Computed values

r²SCAN gives Fe6ZnGa in P4/mmm a formation energy of -0.06 eV/atom.
PBE gives SrAu2 in Imma, no. 74 (spin-restricted) a calculated band gap of 0.00 eV.